Computed values

[PBE+D3(BJ)] Na₄Li₂CdCl₈ (space group I4/mmm) (remark: doubtful: it includes the strain energy of another functional's geometry): ΔE_mix vs. Fm-3m Na₆CdCl₈ and Fm-3m Li₆CdCl₈ = 23.21 meV atom⁻¹
[PBEsol] TiVSi2 (space group Immm), (100) surface, 5.1 Å film: E_vac − EF = 4.2 eV
[r2SCAN] SnPb₂Si₃Ge₆ (space group P31m), neutral Pb-on-Si antisite defect (next to 3 Ge and 1 Pb), 36-atom supercell: mean outward relaxation of the nearest neighbours around the defect = 0.217 Å, max. displacement of host atoms = 0.251 Å
[r2SCAN] In2Ga3AlSb6 (space group P1): a = 4.444 Å, lattice parameter b = 7.713 Å, cell length c = 11.75 Å
[PBEsol] PdCu₃ (space group P4/mmm), neutral Pd vacancy, in-plane strain: -2% biaxial, plane: (001), cell size: 32 atoms, μ_Pd at the Pd-rich limit: energy of formation = 1.8 eV
[r2SCAN] Cd₄S₂SeTe (space group Pm), neutral Se-on-Te antisite defect, 32-atom supercell: mean outward relaxation of the nearest neighbours around the defect = -0.135 Å, max. displacement of host atoms = 0.138 Å
[SevenNet-l3i5 (machine-learned potential)] Ga₃Al₃As₂P₄ (space group Cm): volume per atom = 22 Å³/atom
[PBE] Hf₂TiVO₈ (space group Cm): magnetic moment per atom = 0.1 μ_B/atom